Calculated properties

crystal	symmetry	case	theory	remark	result
adlayer of RuCp on Ru(10-15)	-	1.69 nm² surface supercell	rev-vdW-DF2	not checked against measurements; a forced packing, past saturation	E$_f$ per adsorbate at 4.7 nm⁻² (average, referenced to Ru(s), CH$_4$(g) and H$_2$(g)) 5.12 eV
gaseous SnF4(OH2)	-	name: aquatetrafluorotin	ωB97X-D3(BJ)	-	min. Sn-F distance (centre to ligand) 1.893 Å; longest center-to-ligand Sn–F distance 1.904 Å; R_Sn–O 2.283 Å; smallest angle subtended at tin by two bonded fluorine atoms 99 deg; largest fluorine–tin–fluorine bond angle 118 deg; smallest F–Sn–O bond angle 78 deg
β-Si3N4(0001) with 6.0 OH and 6.0 NH per nm²	-	reaction O-H* + Mo(NMe2)4 → O-Mo(NMe2)3* + HNMe2 (Mo(NMe2)4 = tetrakis(dimethylamido)molybdenum), 1.50 nm² cell, gas at 10 Pa	transition-state theory on ωB97M-V//r2SCAN+rVV10	r2SCAN+rVV10 missed its lab check on sticking probabilities; from a constrained structure, not a true saddle; the slab has a lower form; with estimated vibrations	lg(r$_{net}$ / s⁻¹) per site, competing pathways excluded, T = 150 °C -0.1; lg(r$_{net}$ / s⁻¹) per site, competing pathways excluded, T = 250 °C -0.8; lg(r$_{net}$ / s⁻¹) per site, competing pathways excluded, T = 350 °C -1.3; lg(r$_{net}$ / s⁻¹) per site, competing pathways excluded, T = 450 °C -1.7
Si–N bond cleavage in the silicon oxynitride cluster model Si(OSiH$_3$)(NH$_2$)$_2$-NHSiH$_3$ by OH⁻ in aqueous solution	-	3 extra explicit H2O, [etchant] = 1 M, associative pathway	ωB97M-V/SMD//B3LYP-D4	this method missed its lab check; ωB97M-V's Si-N barriers are far below those from measured etch rates	ΔG‡ at 25 °C (maximum rise in G from the reactants or any prior minimum) 55.3 kJ/mol; log10 k (Eyring, per bond, k in s⁻¹, 25 °C, 1 M etchant) 3.1; decimal logarithm of the second-order Eyring rate coefficient per bond in dm³ mol⁻¹ s⁻¹ at 25 °C and infinite dilution 3.1
(101) symmetric tilt grain boundary about the [010] axis in θ-CuAl$_2$, with P replacing Cu	-	solute concentration per unit boundary area: 4.34 nm⁻²	LAK + Landauer transport	the same calculation in r2SCAN missed its lab check on pure metals' clean boundaries; a lower structure of the clean boundary exists; the solute hardly binds there; the solute's site lies off the boundary plane; the solute changed the boundary's structure; may not be converged	Δγ$_{GB}$ (specific resistance change from the clean GB) 0.408 fΩ m²; area-normalized resistance 1.08 fΩ m²; ⟨R⟩, average electron reflection probability 50.9 %; Landauer conductance per unit area 0.4697 ×10¹⁵ S/m²
amorphous indium gallium zinc oxide with an atomic ratio of In:Ga:Zn = 1:2:1	-	O atom (neighbours Ga at 1.89 Å (which has 4 O), Zn at 2.06 Å (4 O), In at 2.13 Å (6 O), Zn at 2.28 Å (5 O); 2.31 Å from the defect) at interstitial H (charge 0; as H on metal; nearest metals Zn at 1.7 Å, Ga at 2.3 Å, Ga at 2.6 Å, Ga at 2.9 Å and Ga at 3.0 Å)	HSE06 on r2SCAN geometries	a learned potential made the glass; this form is never the stable one in HSE06	¹⁷O Fermi contact term -55.9 MHz; oxygen-17 principal hyperfine parameter A of smallest magnitude -38.2 MHz; intermediate-magnitude principal value of the ¹⁷O hyperfine tensor -38.5 MHz; largest-magnitude principal value of the ¹⁷O hyperfine tensor -91.0 MHz
Sn_2 cluster on the clean α-Al$_2$O$_3$(0001) surface	-	putative global minimum, unreacted with the surface	HSE06+D3(BJ)//r2SCAN+rVV10	the same calculation in r2SCAN+rVV10 missed its lab check	E$_b$ = [n E$_{adatom}$/slab − E$_{cluster}$/slab − (n − 1) E$_{slab}$]/n 0.56 eV; E$_{detach}$ (one atom to an isolated adatom) 1.12 eV; E$_b$/n relative to isolated gas-phase atoms (positive = bound) 2.48 eV
gas-phase dissociative electron attachment e⁻ + CuCp(py) → Cu(py)⁻ (as loosely held pieces) + Cp	-	py: pyridine	PBE0-D3(BJ)//ωB97X-D3(BJ)	not checked against measurements	thermochemical threshold E$_{th}$(0 K) 2.33 eV
monoclinic ZrO2	P21/c	Te on O's site, on the O site with 4 Zr neighbours at a mean 2.21 Å, net spin 0 μB at charge +4 and 1 μB at charge +3	DD-r2SCAN	it has rearranged away from the named sites; one charge is never the lowest (negative U); an unsure charge correction	generalised configuration coordinate offset ΔQ between the +4 and +3 charge states 3.62 amu^½ Å; ΔR$_{max}$ between charge states +4 and +3 0.26 Å
substitutional F on the O site in amorphous In-Zn-O (In:Zn = 1:5)	-	O site with Zn–O = 1.98 Å and In–O = 2.09, 2.10 Å before defect formation, E$_F$ = E$_{CBM}$, chemical potentials from ½F$_2$ and ½O$_2$	DD-PBE0	a learned potential made the glass; not checked against measurements; one site in one model; includes a lasting rearrangement of the glass	formation energy of the defect in the -1 charge state -0.91 eV
α-cristobalite SiO$_2$(101) with a single-silanol density of 4.9 nm⁻²	-	band of the antisymmetric C-H stretch of CH3 bonded to N (the highest in wavenumber of 3 such; one mode per cell) at the reacting site after the step O-H* + Hf(NEtMe)4 → O-Hf(NEtMe)3* + HNEtMe, 1.6 nm² supercell	r2SCAN+rVV10	the product may have lower forms	average bond length for the stretching mode 1.090 Å; Cartesian spring constant between the bonded atoms along the internuclear axis 30.4 eV/Å²
bare Mo(110) slab	-	reaction SiMe3Cl → C3H8ClSi* + H* (by C-H scission; SiMe3Cl = chlorotrimethylsilane), 1.12 nm² surface unit cell	RPBE//r2SCAN+rVV10	not checked against measurements	ΔE, separated reactants → adsorbed products, annealed surface -0.10 eV
a-HfO$_2$ functionalized with OH at 6.7 groups/nm²	-	surface O atom (bonded to H and Hf, and to Mo of the adsorbate; 0.1 Å below the adsorbate-free surface's top heavy atom) beside intact adsorbed MoO2Cl2, surface coverage 0.84 nm⁻²	r2SCAN+rVV10	one small patch, and a learned potential made the glass	bond length d(O-H) 0.96 Å; bond length d(O-Hf) 2.12 Å; d(O–Mo_ads) 2.27 Å
gas-phase reaction AlMeCl2 + HF → AlMeFCl + HCl	-	-	transition-state theory on ωB97M-V//PBE0-D3(BJ)	not checked against measurements; the saddle lies below the separated products; the reactants first form a complex; the barrier from the reactants' complex may be much higher	log10 of the pseudo-first-order rate constant in s⁻¹ at 100 Pa of co-reactant and 300 °C 6.3; log10 of the pseudo-first-order rate constant in s⁻¹ at 100 Pa of co-reactant and 400 °C 5.8
gaseous Mo(NtBu)2H(NMe2)	-	-	PBE0-D3(BJ)	-	shortest Mo-N bond in the coordination sphere of the central atom 1.734 Å; longest Mo-N bond length, centre to ligand 1.945 Å; r(Mo-H) between the central atom and the ligand 1.716 Å; IAO partial charge of the central Mo atom 1.23 e; net Bader charge on the Mo center 2.12 e
MgO in the rock-salt structure with Be occupying 2 of the 16 Mg sites in the cell	-	lowest arrangement found, stress-free, space group Cc, pseudocubic axes a ≤ b ≤ c	GGA-PBEsol	the same calculation in r2SCAN+rVV10 missed its lab check	soft-mode frequency along the a axis 388 cm⁻¹; soft phonon frequency for polarization along b 347 cm⁻¹; soft-mode frequency along the c axis 350 cm⁻¹; soft-mode dielectric strength normalised to the sum over all polar phonons (E ∥ a) 0.37; fraction of the b-axis ionic permittivity due to the soft mode 0.12; fraction of the c-axis ionic permittivity due to the soft mode 0.12